Simulation summary

## alpha-Al2O3, Fe interstitial, defect charge -1, electron spin 1/2, point symmetry ~C1
HSE06 results
remark: this charge is never the stable one
total spin-up minus spin-down population of the Al atoms: -0.17 electrons
total spin-up minus spin-down population of the Fe atoms: 1.21 electrons
total spin-up minus spin-down population of the O atoms: -0.05 electrons

## wurtzite AlN, N-on-Al antisite, q = +1, S = 1/2, approximate Cs symmetry
HSE06 results
total spin-up minus spin-down population of the Al atoms: 0.10 electrons
total spin-up minus spin-down population of the N atoms: 0.90 electrons